Computed values

crystal	system	method	remark	C$_{11}$ [GPa]	C$_{12}$ [GPa]	C$_{13}$ [GPa]	C$_{33}$ [GPa]	C$_{44}$ [GPa]
wurtzite GaN doped with 50% Lu on the cation sites	no applied stress, one SQS realization with cell contents Ga$_{24}$Lu$_{24}$N$_{48}$, uniformly poled (one domain)	DFT-PBEsol	not checked against measurements	222	130	118	156	69